DFT results

crystal; symmetry; theory; result
MnCo3Pt2Ni2; P-4m2; vdW-DF-cx; net magnetization 1.27 μ_B/atom
Sr2ZrPbO6; C2/m; MACE-MPA-0+D3(BJ) (machine-learned potential); average volume per atom 14.5 A^3/atom